Calculated properties

Ru3PtGa4 (R-3m) was studied in DFT (LDA), where its DOS near EF (about ±0.2 eV) equals 0.329 states/eV per atom.
TiSn3S6Se2 (C2) (-1.6% biaxial strain in the (100) plane) was studied in rev-vdW-DF2 (remark: doubtful: the gap is so narrow that the bands may be crossed or inverted), where its calculated bandgap energy equals 0.11 eV.
Mo2Ru3 (P3m1) (at 4 GPa) was studied in MACE-MPA-0 (machine-learned potential), where its average volume per atom equals 14.5 Å³/atom.
CrRhPd6 (P4/mmm) was studied in PBEsol+SOC (remark: doubtful), where its magnetic moment equals 0.00 μ_B/atom.
Within rigid-ion Morse (force field), SnGe2SiO8 (Cmmm) (-0.8% uniaxial strain along [010]) is found to have an average volume per atom of 9.7 Å³/atom.
LaCoPbN (P4/nmm) was studied in N12, where its DOS near EF (about ±0.2 eV) equals 0.865 states/eV per atom, its spin polarization near the Fermi level equals -52.15 % and its largest atomic spin magnetic moment equals 0.414 Bohr magnetons.
Within DFT (PBEsol), In4NPBi2 (P3m1) (at 4 GPa) is found to have an average volume per atom of 23.5 Å³/atom.
Within DFT (LDA), SrAuAs (P-6m2) (+2.4% biaxial strain in the (0001) plane) is found to have an average volume per atom of 24.0 Å³/atom.